Calculated properties

DFT-LDA run on polar orthorhombic (Pca21) HfO2 with Sr on 3.12% of the cation sites and compensating vacancies on 1.56% of the O sites, (111) film at +1% biaxial strain, one quasi-random Hf31SrO63 cell, single domain, axis 1 the long one and 3 along the polarization as counted from fluorite (remark: not checked against measurements) finished: elastic constant C11 = 383 GPa, elastic constant C22 = 386 GPa, elastic constant C33 = 382 GPa, elastic constant C23 = 127 GPa, elastic constant C13 = 121 GPa, elastic constant C12 = 150 GPa
HSE06 hybrid DFT run on wurtzite AlN carrying Zn on the cation sublattice at 2.08% site occupancy and O on the anion sublattice at 2.08% site occupancy, single-domain, fully relaxed Al47ZnN47O supercell, one special quasi-random structure (remark: not checked against measurements) finished: elastic constant C11 = 400 GPa, elastic constant C12 = 139 GPa, elastic constant C13 = 109 GPa, elastic constant C33 = 377 GPa, elastic constant C44 = 120 GPa
DFT-LDA run on polar orthorhombic (Pca21) Hf0.5Zr0.5O2 with La on 6.25% of the cation sites, Ga on 6.25% of the cation sites and compensating vacancies on 3.12% of the O sites, stress-free, one quasi-random Hf14Zr14La2Ga2O62 cell, single domain, axis 1 the long one and 3 along the polarization as counted from fluorite (remark: not checked against measurements) finished: elastic constant C11 = 349 GPa, elastic constant C22 = 342 GPa, elastic constant C33 = 353 GPa, elastic constant C23 = 126 GPa, elastic constant C13 = 125 GPa, elastic constant C12 = 146 GPa
r2SCAN meta-GGA run on wurtzite AlN with Y on 50% of the cation sites, stress-free, one quasi-random Al24Y24N48 cell, single domain (remark: not checked against measurements) finished: elastic constant C11 = 206 GPa, elastic constant C12 = 123 GPa, elastic constant C13 = 113 GPa, elastic constant C33 = 173 GPa, elastic constant C44 = 75 GPa